low-density amorphous SiO<sub>2</sub>, one CO2 molecule, at one cell's bottleneck, in a ring of 9 Si and 9 O atoms, centred 2.81 Å from the nearest atom of the undisturbed glass, closest contact O to O 2.72 Å | PBE0-D3(BJ) on r²SCAN+rVV10 geometries (remark: not checked against measurements; the glass is a bond-switching model) | activation energy of permeability (peak of the lowest-barrier path across the glass, gas-phase reference) -0.21 eV | activation energy for diffusion, from the most stable site to the top of the easiest path through the glass 0.21 eV
vacancy on the O sublattice at the 180° ferroelectric domain wall on (100) in polar orthorhombic (Pca2₁) HfO<sub>2</sub>, with the tetragonal pattern reversed and the polar layers in register, charge 0, defect at (0.25, 0.75, 0.25) of the non-polar parent's cell, 3-fold O site, one defect per 51 Å² of wall | PBEsol on r²SCAN+rVV10 geometries (remark: not checked against measurements) | magnitude of the defect energy difference between the two domains 0.000 eV
gas-phase ion-pair formation e⁻ + SnMe(OH)3 → SnMe(OH)2⁺ + OH⁻ + e⁻ | B2GP-PLYP-D3(BJ)//ωB97X-D3(BJ) (remark: not checked against measurements) | 0 K thermochemical threshold energy 9.36 eV
monoclinic (P21/c) HfO2 with V on 6.25% of the cation sites and N on 3.12% of the anion sites, stress-free, one quasi-random Hf30V2O62N2 cell | DFT-LDA | average clamped static dielectric constant 18.5 | lowest principal static κ at fixed strain 15.5 | middle eigenvalue of the static dielectric tensor at fixed strain 19.8 | highest principal component of the static clamped-strain permittivity 20.2
B2 PdCu (space group Pm-3m), r2SCAN structure | r2SCAN meta-GGA | ρ₀λ product (constant mean free path approximation) 9.82 ×10⁻¹⁶ Ω m²
elementary step CHOH* + * → CH* + OH* on Mo(321) | rev-vdW-DF2 (remark: not checked against measurements) | reaction energy for separately adsorbed reactants and products -2.31 eV
cobalt solute at the Σ5 (210)[001] coincidence-site-lattice symmetric tilt boundary in bcc niobium, one solute atom per 0.98 nm² | DFT (PBEsol) (remark: the same calculation in r2SCAN missed its lab check; the two sides sheared, so it depends on the coverage) | solute segregation energy to the lowest-energy site from a substitutional site in bulk Nb (negative if bound) -0.72 eV
lone W adatom on a suspended 1H-MoS<sub>2</sub> sheet, one layer thick, with a 21.8° tilt boundary of pentagons and heptagons with Mo-Mo bonds | RPBE on r²SCAN+rVV10 geometries (remark: not checked against measurements; a trap on the path costs more to leave; leaving the opening costs more) | penetration barrier through the sheet from the landing site 0.50 eV
Si, point defect Tc<sub>i</sub>, charge -1, spin 1, about Td symmetry, nucleus: Si with 4 Si at 2.35 to 2.38 Å and 1 Tc at 2.72 Å, 2.72 Å from the atom with the most spin, mean of 6 alike | HSE06 hybrid DFT (remark: sensitive to the k-mesh; the isotropic part lacks core polarization) | ²⁹Si HFC A<sub>xx</sub> (principal value of smallest magnitude) 11.5 MHz | ²⁹Si principal hyperfine coupling constant (intermediate in magnitude) 13.1 MHz | silicon-29 hyperfine interaction along the principal axis of strongest coupling 13.4 MHz
2H-WSe<sub>2</sub>, H<sub>i</sub>-N<sub>Se</sub> complex, 2H polytype, at the measured lattice, charge 0, C3v symmetry | DFT (PBEsol) | d(N–H) at the defect 1.028 Å
HfO<sub>2</sub> (polar orthorhombic Pca2₁) doped with Cd on 3.12% of the cation sublattice and charge-balanced by vacancies on 1.56% of O sites, stress-free, one quasi-random Hf31CdO63 cell, uniform polarization reversal with oxygen crossing the cation planes, through Pbcm | DFT (PBEsol) (remark: the same calculation in r2SCAN+rVV10 missed its lab check; real films switch at far lower fields) | intrinsic coercive field for forward switching, from the steepest slope of the energy path 18.3 MV/cm | intrinsic coercive field from the maximum slope of the switching path, backward 18.3 MV/cm
AlN, point defect S<sub>N</sub>, charge +1, no free-carrier scattering, 1e20 defects/cm³, averaged over directions | PBEsol (partly with r²SCAN force constants) + T-matrix and Boltzmann transport (remark: the same calculation in r2SCAN missed its lab check on dopants that give free carriers; the defect's scattering is probably a little low) | lattice thermal conductivity (LTC) at T = 200 K 276 W/m-K | lattice thermal conductivity (LTC) at T = 400 K 129 W/m-K | lattice thermal conductivity (LTC) at T = 600 K 87.0 W/m-K